According to rev-vdW-DF2//r²SCAN+rVV10, a neutral S atom on Ge's site in Ge(111) surface with H termination (slab model with a 1.25 nm² lateral cell) (remark: r2SCAN+rVV10 missed its lab check) has a ΔE_seg, L8 → L1 plus desorption of that site's H as ½ H₂ (negative if favourable) of -1.19 eV.